formula	space group	case	method	remark	conduction-band effective mass [m₀]
HfO6Pb2Zr	P4/mmm, no. 123	-	PBE	doubtful	0.26
O5SbTa	Pm, no. 6	biaxially strained by +1.6% in the (100) plane	GLLB-SC	-	0.53
AgBrClIn	Amm2, no. 38	-	LDA (VWN)	-	0.41
Y2TaNbO8	C2	+1.5% uniaxial strain along [001]	r²SCAN	-	3.30